Calculated properties

## sodium lithium titanium sulfide (NaLi$_{3}$TiS$_{4}$) (P$\bar{4}$3m, #215)
GGA-PBEsol results
lowest q = 0 optical phonon frequency ν$_{opt}$ (minus sign if imaginary): 100.2 cm⁻¹
average high-frequency dielectric constant: 3.647
direction-averaged lattice contribution to the thermal conductivity at 300 K: 3.172 W m-1 K-1
average lattice thermal conductivity of the isotopically pure crystal at 300 K: 3.180 W m-1 K-1
polarization-averaged long-wavelength refractive index: 1.910
double refraction (n$_{e}$ − n$_{o}$): 0.000

## orthorhombic ZnGeN2 (Pna21), +2.25% biaxial strain in the (001) plane
GGA-PBEsol results
ε$_{s}$: 11.3

## niobium sulfide (NbS$_{2}$) (C2/m, #12)
HSE06+D3(BJ) results
density of states within about 0.4 eV of the Fermi energy: 0.403 states/eV per atom

## cesium potassium tantalum oxide (CsKTa$_{2}$O$_{6}$) (Fm$\bar{3}$m, #225)
HSE results
formation enthalpy: -2.59 eV atom⁻¹